Simulation summary

crystal	space group	case	method	remark	surface energy [J/m²]
Ca-Zn-Ga compound CaZnGa$_{3}$	I4mm	(100) face, 4.1 Å thick film	HSE06	doubtful: it includes the strain energy of another functional's geometry	0.85
iridium boride IrB$_{3}$	P$\bar{6}$m2	(11$\bar{2}$0) face, 7.3 Å thick film	r2SCAN+D3(BJ)+SOC	-	2.42
Ba-Y-In compound BaYIn$_{2}$	P4/mmm	(110) face, 8.3 Å thick film	r2SCAN+SOC	-	0.62
LiMgCl2Br	P21/m	(010) surface, 11.3 Å film	r2SCAN	-	0.27